When a near-interface Si dangling bond backed by three C, SiO2 on the polar faces of 4H-SiC, model 3 (0.6 Å into the 4H-SiC from interface 1, the Si face, (0001), of 4H-SiC against SiO2, total charge 0, reaction: Si• + HCl → Si-Cl + H) is calculated with r2SCAN meta-GGA (remark: one path at one site in one model; not checked against measurements), the asymptotic reaction energy (separated reactants to separated products) is 0.05 eV. We ran TASK on r²SCAN geometries on AlN (space group P63mc) doped with 1.3×10²¹ cm⁻³ Si (2.78% of the Al sublattice) (periodic array of neutral dopants, at the undoped r2SCAN lattice, site symmetry m, no spin-orbit coupling) (remark: not checked against measurements; another form is close in energy, and other methods may prefer it) and found that its Si character of the CBM is 3.5 % and its exchange splitting of the conduction band minimum (minority minus majority spin) is -0.093 eV. When SiH4 adsorbed on Ru/Si-terminated CsCl-type RuSi(110) precovered with 6.2 CO per nm² (0.97 nm² cell) is calculated with RPBE//rev-vdW-DF2 (remark: the same calculation in rev-vdW-DF2 missed its lab check on clean surfaces; it may split as it lands), the energy of adsorption (negative = exothermic) is 0.01 eV. We ran r2SCAN meta-GGA on a metal with a share of the trapped electrons at an O vacancy holding one H (charge -1; with two electrons trapped on metals) in a-In–Ga–Zn–O with cation ratio In:Ga:Zn = 2:1:2 (remark: such values missed their lab check, which had only other elements; a learned potential made the glass; most sites may ionize in a larger cell; some sites aren't minima in HSE06; some sites include a lasting rearrangement of the glass; most sites are probably less stable than at charge +1) and found that its mean abs(C_Q) of ¹¹⁵In over 28 sites where the atom is In is 258 MHz, its magnitude of the ¹¹⁵In NQCC C_Q, lowest of 28 In-occupied sites is 87 MHz, its maximum magnitude of the ¹¹⁵In quadrupolar coupling constant C_Q over 28 In sites is 451 MHz, its standard deviation (1σ) of the magnitude of the ¹¹⁵In quadrupolar coupling constant C_Q over 28 In sites is 86 MHz, its mean absolute nuclear quadrupole coupling constant C_Q of indium-115 across the 6 sites with 3 bonded oxygen neighbours is 312 MHz and its mean absolute nuclear quadrupole coupling constant C_Q of indium-115 across the 13 sites with 4 bonded oxygen neighbours is 248 MHz.